Cs2Sb3O13P3 (P-1) by r2SCAN => m_e* at 12° from a 2.1 m_e, effective mass of electrons (10° from the normal to the a–c plane) 4.2 m_e, electron mass 12° off the ab-plane normal 5.0 m_e
MgAg2F4 (Cmmm) by r2SCAN => conduction-band effective mass along b 0.49 m_e, electron effective mass along the c axis 0.58 m_e, a-axis electron effective mass 0.61 m_e
FeSi4As4 (P1) by r2SCAN => effective electron mass at 16° to the [101] direction 0.30 m_e, effective electron mass at 10° to the [11−1] direction 0.86 m_e, effective electron mass at 11° to the [1−10] direction 2.4 m_e
AuK2H3 (C2/c) by r2SCAN => effective electron mass at 8° to the c direction 0.23 m_e, conduction-band effective mass along b 0.82 m_e, CB effective mass m_e* at 8° from the a* direction 0.86 m_e
Cs3CaHg2Cl9 (P-3m1) by r2SCAN+rVV10 => m_e* in the ab plane 0.27 m_e, electron effective mass along the c axis 0.42 m_e
MgCuAg2F6 (P21/c) by r2SCAN => conduction-band effective mass along b 8.4 m_e, a-axis electron effective mass 13 m_e
AcNa5O4 (C2/m) by r2SCAN => conduction-band effective mass along b 0.35 m_e, effective electron mass at 17° to the c direction 0.38 m_e, CB effective mass m_e* at 17° from the a* direction 0.41 m_e
C24H18N4 (P-1) by r2SCAN+rVV10 => effective electron mass at 11° to the [110] direction 1.4 m_e, effective electron mass at 4° to the [1−10] direction 3.9 m_e